DFT results

polar Pca2₁ Hf0.5Zr0.5O2 containing Zn on 3.12% of cation sites together with compensating O-site vacancies on 1.56% of O sites, (001) film at -2% biaxial strain, one quasi-random Zr16Hf15ZnO63 cell, uniform polarization reversal with oxygen crossing the cation planes, through Pbcm | r2SCAN (remark: not checked against measurements) | polarization switching barrier: 136.4 meV per formula unit | ΔE(reversed − initial), same dopant site occupancy: 1.0 meV per formula unit | half the switched polarization along c: 65.6 μC/cm²
polar Pca2₁ Hf0.75Zr0.25O2 containing Ba on 3.12% of cation sites together with compensating O-site vacancies on 1.56% of O sites, stress-free, one quasi-random Hf23Zr8BaO63 cell, uniform polarization reversal with the polar and spacer layers swapping roles | r2SCAN+rVV10 (remark: not checked against measurements; another path to the same state is lower) | polarization switching barrier: 96.8 meV per formula unit
polar Pca2₁ HfO2 containing Mg on 6.25% of cation sites together with compensating O-site vacancies on 3.12% of O sites, (001) film at -2% biaxial strain, one quasi-random Hf30Mg2O62 cell, uniform polarization reversal with the polar and spacer layers swapping roles | r2SCAN+rVV10 (remark: not checked against measurements) | polarization switching barrier: 68.1 meV per formula unit | ΔE(reversed − initial), same dopant site occupancy: 49.9 meV per formula unit | half the switched polarization along c: 49.2 μC/cm²
polar Pca2₁ Hf0.5Zr0.5O2 containing Ba on 3.12% of cation sites together with compensating O-site vacancies on 1.56% of O sites, (001) film at -1% biaxial strain, one quasi-random Zr16Hf15BaO63 cell, uniform polarization reversal with the polar and spacer layers swapping roles | r2SCAN+rVV10 (remark: not checked against measurements) | polarization switching barrier: 74.2 meV per formula unit | ΔE(reversed − initial), same dopant site occupancy: 33.7 meV per formula unit | half the switched polarization along c: 52.2 μC/cm²
polar orthorhombic (Pca21) Hf0.5Zr0.5O2 with Si on 3.12% of the cation sites and Ce on 3.12% of the cation sites, stress-free, one quasi-random Hf15Zr15SiCeO64 cell, lowest unconstrained path found for polarization reversal in 32 formula units | PBEsol (remark: not checked against measurements) | polarization switching barrier: 17.8 meV per formula unit
wurtzite-type Zn0.67Mg0.33O containing Hf at 4.17% of cation sites and charge-balancing cation vacancies at 4.17% of cation sites, stress-free, one quasi-random Zn28Mg16Hf2O48 cell, uniform polarization reversal through the layered hexagonal structure | LDA (remark: not checked against measurements) | polarization switching barrier: 21.0 meV per formula unit | ΔE(reversed − initial), same dopant site occupancy: -0.2 meV per formula unit | half the switched polarization along c: 67.6 μC/cm²
Pca2₁ Hf0.5Zr0.5O2 with Sr on 6.25% and W on 6.25% of the cation sites, stress-free, one quasi-random Hf14Zr14Sr2W2O64 cell, uniform polarization reversal with oxygen crossing the cation planes, through Pbcm | r2SCAN (remark: not checked against measurements) | polarization switching barrier: 138.4 meV per formula unit | ΔE(reversed − initial), same dopant site occupancy: 2.3 meV per formula unit | half the switched polarization along c: 70.2 μC/cm²
polar orthorhombic (Pca21) ZrO2 with Ga on 3.12% of the cation sites and V on 3.12% of the cation sites, stress-free, one quasi-random Zr30GaVO64 cell, uniform polarization reversal with oxygen crossing the cation planes, through Pbcm | LDA (remark: not checked against measurements) | polarization switching barrier: 119.6 meV per formula unit | ΔE(reversed − initial), same dopant site occupancy: -0.3 meV per formula unit | half the switched polarization along c: 72.4 μC/cm²
polar Pca2₁ HfO2 containing In on 6.25% of cation sites together with compensating O-site vacancies on 1.56% of O sites, (111) film at -2% biaxial strain, one quasi-random Hf30In2O63 cell, lowest unconstrained path found for polarization reversal in 32 formula units | r2SCAN+rVV10 (remark: not checked against measurements) | polarization switching barrier: 33.2 meV per formula unit
wurtzite-type AlN with zinc substituted on 16.7% and hafnium on 16.7% of the cation sites, (0001) film at +1% biaxial strain, one quasi-random Al32Zn8Hf8N48 cell, lowest unconstrained path found for polarization reversal in 48 formula units | PBEsol (remark: not checked against measurements) | polarization switching barrier: 65.9 meV per formula unit
La/Cl co-substituted polar orthorhombic ZrO2, La at 3.12% of the cation sublattice and Cl at 1.56% of the anion sublattice, stress-free, one quasi-random Zr31LaO63Cl cell, uniform polarization reversal with oxygen crossing the cation planes, through Pbcm | HSE06 on r2SCAN+rVV10 geometries (remark: not checked against measurements) | polarization switching barrier: 156.9 meV per formula unit
Y/H co-substituted polar orthorhombic HfO2, Y at 6.25% of the cation sublattice and H at 3.12% of the anion sublattice, stress-free, one quasi-random Hf30Y2O62H2 cell, lowest unconstrained path found for polarization reversal in 32 formula units | r2SCAN (remark: not checked against measurements) | polarization switching barrier: 51.0 meV per formula unit
Pca2₁ ZrO2 with Ca on 6.25% and W on 6.25% of the cation sites, stress-free, one quasi-random Zr28Ca2W2O64 cell, uniform polarization reversal with the polar and spacer layers swapping roles | r2SCAN (remark: not checked against measurements) | polarization switching barrier: 23.6 meV per formula unit | ΔE(reversed − initial), same dopant site occupancy: -3.6 meV per formula unit | half the switched polarization along c: 50.4 μC/cm²
polar Pca2₁ Hf0.5Zr0.5O2 containing Be on 3.12% of cation sites together with compensating O-site vacancies on 1.56% of O sites, (001) film at 0% biaxial strain, one quasi-random Zr16Hf15BeO63 cell, uniform polarization reversal with oxygen crossing the cation planes, through Pbcm | LDA (remark: not checked against measurements) | polarization switching barrier: 144.0 meV per formula unit | ΔE(reversed − initial), same dopant site occupancy: 0.7 meV per formula unit | half the switched polarization along c: 71.0 μC/cm²
wurtzite-type AlN with beryllium substituted on 8.33% and hafnium on 8.33% of the cation sites, stress-free, one quasi-random Al40Be4Hf4N48 cell, uniform polarization reversal through the layered hexagonal structure | HSE06 on r2SCAN+rVV10 geometries (remark: not checked against measurements) | polarization switching barrier: 172.4 meV per formula unit
polar Pca2₁ HfO2 containing Ag on 6.25% of cation sites together with compensating O-site vacancies on 4.69% of O sites, stress-free, one quasi-random Hf30Ag2O61 cell, uniform polarization reversal with oxygen crossing the cation planes, through Pbcm | r2SCAN (remark: not checked against measurements) | polarization switching barrier: 187.1 meV per formula unit | ΔE(reversed − initial), same dopant site occupancy: 21.2 meV per formula unit | half the switched polarization along c: 65.5 μC/cm²
polar Pca2₁ Hf0.5Zr0.5O2 containing Er on 6.25% of cation sites together with compensating O-site vacancies on 1.56% of O sites, (001) film at -2% biaxial strain, one quasi-random Hf15Zr15Er2O63 cell, uniform polarization reversal with the polar and spacer layers swapping roles | PBEsol (remark: not checked against measurements) | polarization switching barrier: 48.7 meV per formula unit | ΔE(reversed − initial), same dopant site occupancy: 21.9 meV per formula unit | half the switched polarization along c: 54.7 μC/cm²
wurtzite-type AlN with gallium substituted on 4.17% and lanthanum on 4.17% of the cation sites, stress-free, one quasi-random Al44Ga2La2N48 cell, lowest unconstrained path found for polarization reversal in 48 formula units | LDA (remark: not checked against measurements) | polarization switching barrier: 84.2 meV per formula unit
Ce-substituted Pca2₁ Hf0.5Zr0.5O2, 12.5% of cation sites, (111) film at +2% biaxial strain, one quasi-random Hf14Zr14Ce4O64 cell, uniform polarization reversal with oxygen crossing the cation planes, through Pbcm | r2SCAN (remark: not checked against measurements) | polarization switching barrier: 168.5 meV per formula unit | ΔE(reversed − initial), same dopant site occupancy: -7.9 meV per formula unit | half the switched polarization along c: 76.4 μC/cm²
polar orthorhombic (Pca21) Hf0.5Zr0.5O2 with Zn on 3.12% of the cation sites and W on 3.12% of the cation sites, stress-free, one quasi-random Hf15Zr15ZnWO64 cell, uniform polarization reversal with oxygen crossing the cation planes, through Pbcm | LDA (remark: not checked against measurements) | polarization switching barrier: 143.6 meV per formula unit | ΔE(reversed − initial), same dopant site occupancy: 0.0 meV per formula unit | half the switched polarization along c: 67.9 μC/cm²
polar Pca2₁ HfO2 containing Gd on 12.5% of cation sites together with compensating O-site vacancies on 3.12% of O sites, (111) film at +2% biaxial strain, one quasi-random Hf28Gd4O62 cell, lowest unconstrained path found for polarization reversal in 32 formula units | r2SCAN (remark: not checked against measurements) | polarization switching barrier: 35.4 meV per formula unit
wurtzite ZnS doped with 25% Ca on the cation sites, stress-free, one quasi-random Zn36Ca12S48 cell, uniform polarization reversal through the layered hexagonal structure | r2SCAN (remark: not checked against measurements) | polarization switching barrier: 202.3 meV per formula unit | ΔE(reversed − initial), same dopant site occupancy: 6.4 meV per formula unit | half the switched polarization along c: 53.2 μC/cm²
wurtzite-type ZnO with sodium substituted on 8.33% and indium on 8.33% of the cation sites, stress-free, one quasi-random Zn40Na4In4O48 cell, uniform polarization reversal through the layered hexagonal structure | LDA (remark: not checked against measurements) | polarization switching barrier: 73.7 meV per formula unit | ΔE(reversed − initial), same dopant site occupancy: 6.5 meV per formula unit | half the switched polarization along c: 80.8 μC/cm²
polar orthorhombic (Pca21) Hf0.5Zr0.5O2 with Se on 3.12% of the anion sites, stress-free, one quasi-random Hf16Zr16O62Se2 cell, uniform polarization reversal through the tetragonal structure | LDA (remark: not checked against measurements; the tetragonal structure is distorted) | polarization switching barrier: 101.7 meV per formula unit | ΔE(reversed − initial), same dopant site occupancy: 5.2 meV per formula unit | half the switched polarization along c: 64.3 μC/cm²
wurtzite-type AlN with calcium substituted on 16.7% and tin on 16.7% of the cation sites, stress-free, one quasi-random Al32Ca8Sn8N48 cell, lowest unconstrained path found for polarization reversal in 48 formula units | PBEsol (remark: not checked against measurements) | polarization switching barrier: 59.0 meV per formula unit
wurtzite-type GaN with calcium substituted on 8.33% and silicon on 8.33% of the cation sites, (0001) film at 0% biaxial strain, one quasi-random Ga40Ca4Si4N48 cell, lowest unconstrained path found for polarization reversal in 48 formula units | LDA (remark: not checked against measurements) | polarization switching barrier: 99.5 meV per formula unit
polar Pca2₁ HfO2 containing Gd on 6.25% of cation sites together with compensating O-site vacancies on 1.56% of O sites, (001) film at 0% biaxial strain, one quasi-random Hf30Gd2O63 cell, uniform polarization reversal with the polar and spacer layers swapping roles | LDA (remark: not checked against measurements) | polarization switching barrier: 57.3 meV per formula unit | ΔE(reversed − initial), same dopant site occupancy: 20.3 meV per formula unit | half the switched polarization along c: 51.3 μC/cm²
Pca2₁ HfO2 with Y on 6.25% and Ta on 6.25% of the cation sites, (001) film at +2% biaxial strain, one quasi-random Hf28Y2Ta2O64 cell, lowest unconstrained path found for polarization reversal in 32 formula units | r2SCAN (remark: not checked against measurements; the path passes a structure below both polar states; its saddle is one of uniform reversal) | polarization switching barrier: 4.0 meV per formula unit
wurtzite-type Al0.75Sc0.25N containing Si at 6.25% of cation sites and charge-balancing cation vacancies at 2.08% of cation sites, (0001) film at -2% biaxial strain, one quasi-random Al32Sc12Si3N48 cell, lowest unconstrained path found for polarization reversal in 48 formula units | LDA (remark: not checked against measurements) | polarization switching barrier: 74.1 meV per formula unit
polar orthorhombic (Pca21) Hf0.5Zr0.5O2 with Sr on 3.12% of the cation sites and compensating vacancies on 1.56% of the O sites, (001) film at +2% biaxial strain, one quasi-random Zr16Hf15SrO63 cell, uniform polarization reversal with oxygen crossing the cation planes, through Pbcm | r2SCAN+rVV10 (remark: not checked against measurements) | polarization switching barrier: 150.8 meV per formula unit | ΔE(reversed − initial), same dopant site occupancy: 0.9 meV per formula unit | half the switched polarization along c: 68.2 μC/cm²
P-doped wurtzite GaN (2.08% anion substitution), stress-free, Ga48PN47 cell, lowest unconstrained path found for polarization reversal in 48 formula units | LDA (remark: not checked against measurements) | polarization switching barrier: 117.7 meV per formula unit
Pca2₁ HfO2 with Ca on 3.12% and Mo on 3.12% of the cation sites, stress-free, one quasi-random Hf30CaMoO64 cell, uniform polarization reversal with the polar and spacer layers swapping roles | r2SCAN (remark: not checked against measurements; another path to the same state is lower) | polarization switching barrier: 48.5 meV per formula unit